First-principles data

Calculations on a defect pair of a vanadium interstitial defect and the Co vacancy in CoSi2 (Fm-3m, #225) (in a hole beside the vacant site) with RPBE (remark: not checked against measurements) yield a formation energy relative to that of V on Co's site of -1.18 eV, a relative formation energy of V (most stable site = 0) under extreme Co-rich conditions, at which a native defect forms at no energy cost of 1.39 eV, a relative formation energy of V (most stable site = 0) under extreme Si-rich conditions, at which a native defect forms at no energy cost of 0.49 eV and a formation energy above that of the most favorable V site, for chemical potentials at the middle of their allowed range of 0.94 eV.